Simulation summary

We ran r²SCAN+rVV10 on V substituting for Fe in FePt3 in P4/mmm (1 in 8) (remark: doubtful) and found that its density of states within about 0.4 eV of the Fermi energy is 0.723 states/eV per atom, its spin polarisation near the Fermi level is 0.62 %, its net spin magnetic moment per cell is 5.411 μB and its largest on-site spin moment is 3.615 μB. When orthorhombic niobium platinum silicide NbPtSi(010) surface in Pnma (7.6 Å film) is calculated with DFT-r2SCAN, the mean nearest-neighbour distance is 2.477 Å, the distance between the top and bottom atomic planes of the slab is 5.993 Å and the smallest interatomic separation is 2.370 Å. We ran HSE06+D3(BJ) on a 2D form of orthorhombic InSbTe$_{3}$ in Pnma (4 layers) and found that its calculated minimum direct energy gap is 1.264 eV and its m$_{h}$* (harmonic average over directions) is 0.394 mₑ. We ran DFT-r2SCAN on orthorhombic Ta-V-Cu compound Ta$_{3}$VCu$_{2}$ in Amm2 and found that its crystal density is 13.09 g/cc, its mean nearest-neighbour distance is 2.668 Å, its a-axis length is 3.494 Å, its unit-cell edge length b is 4.160 Å, its lattice parameter c is 12.58 Å and its average nearest-neighbor distance around V (CN = 14) is 2.904 Å. When tetragonal barium gold gallium silicide BaAu$_{2}$GaSi in P4/nmm is calculated with DFT-PBEsol (remark: without LO-TO splitting), the highest optical phonon frequency at Γ is 288 cm⁻¹. We ran DFT-r2SCAN on Ag substituting for Ru in FeSi-type RuSi in P213 (1 in 16) and found that its a-axis length is 4.721 Å, its average distance from the dopant site to its 13 nearest neighbors is 2.737 Å and its relative variation of the volume per atom is 0.813 %. We ran DFT-r2SCAN on a (11-20) film of V3PO7 (about 8 Å thick (on the ordered crystal's own axes)) and found that its largest on-site spin moment is 2.041 μB. We ran DFT-HSE06 on monoclinic tantalum tin oxide Ta$_{2}$SnO$_{6}$ in C2/c and found that its a-axis length is 17.27 Å, its unit-cell edge length b is 4.866 Å and its lattice parameter c is 5.566 Å. When rhombohedral magnesium nickel oxide MgNiO$_{3}$(0001) surface in R$\bar{3}$ (4.5 Å film) is calculated with DFT-PBEsol, the E$_{surf}$ is 1.07 J/m². When a neutral H interstitial in Ag7Al in P-1 (24-atom cell) is calculated with DFT-r2SCAN, the displacement d$_{max}$ of the most displaced host atom is 0.147 Å. We ran r²SCAN+rVV10 on tetragonal Ta-Fe compound Ta$_{5}$Fe(101) surface in P4/mmm (12.1 Å film) and found that its density of states within about 0.2 eV of the Fermi energy is 0.901 states/eV per atom, its spin polarisation near the Fermi level is -2.75 % and its largest on-site spin moment is 1.837 μB. When monoclinic V$_{5}$Se$_{2}$S$_{2}$(001) surface in C2/m (6.4 Å film) is calculated with PBEsol+DMFT, the largest long-lived d-shell local moment in the paramagnetic state is 1.165 μB, the max. instantaneous d moment is 2.186 μB and the quasiparticle mass renormalisation is 1.954. We ran mBEEF on the point defect Ga$_{Ge}$ (9-fold site) in orthorhombic yttrium germanide Y$_{5}$Ge$_{6}$ in Cmmm (8.33% Ga) (remark: doubtful: the cells may differ in a second way, such as a distortion that only some of them made, so their differences needn't come from the stated change) and found that its density of states within about 0.4 eV of the Fermi energy is 0.425 states/eV per atom. When tetragonal Al$_{4}$In$_{4}$PNAs$_{6}$ in I$\bar{4}$2m is calculated with WC (remark: doubtful: it includes the strain energy of another functional's geometry), the ΔH$_{mix}$ relative to In$_{2}$Al$_{2}$PAs$_{3}$ (P$\bar{4}$m2) and In$_{2}$Al$_{2}$NAs$_{3}$ (P$\bar{4}$m2) is -6.878 meV/atom. We ran DFT-PBEsol on monoclinic Hg$_{2}$MgSeTe$_{2}$ in Cm and found that its bulk modulus B is 42 GPa. When the point defect Ge$_{P}$ (site 4 of 6) in monoclinic Ga$_{7}$P$_{6}$As in Cm (1 in 12) is calculated with DFT (LDA) (remark: doubtful: it includes the strain energy of another functional's geometry), the energy of substitution is 1.42 eV.